First-principles data

According to HSE06 ΔSCF on r2SCAN geometries, a vacant magnesium site (Va_Mg) in rock-salt magnesia (charge -2, atom: Mg with 6 O at 1.98 to 2.12 Å, 4.2 Å from the defect) (remark: such values missed their lab check, which had only other elements; the frozen core may make Mg's shifts 10 to 20% too large) has a Mg 2p core-level shift relative to the perfect crystal of -0.96 eV.
At the transition-state theory on optB88-vdW//r2SCAN+rVV10 level, the reaction Ru(dmpd)2 → Ru(dmpd)* + dmpd* (with further changes of bonds; Ru(dmpd)2 = bis(2,4-dimethylpentadienyl)ruthenium) on clean TiSi2(001) with the C54 structure (A = 1.57 nm², P = 10 Pa) (remark: r2SCAN+rVV10 missed its lab check on sticking probabilities; a higher saddle may lie on the way; crowded by its periodic images; includes a rearrangement of the surface; other bonds change too; the adsorbed molecule has a nearly broken bond; the product can fall back, so it assumes a further step that takes 1 s; the saddle may be that of another motion; the slab has a lower form; with estimated vibrations) shows a log10 of the net turnover frequency in s⁻¹ at 150 °C, neglecting competing reactions of -6.7, a log10 of the net turnover frequency in s⁻¹ at 250 °C, neglecting competing reactions of -3.2, a log10 of the net turnover frequency in s⁻¹ at 350 °C, neglecting competing reactions of -1.1 and a log10 of the net turnover frequency in s⁻¹ at 450 °C, neglecting competing reactions of -0.9.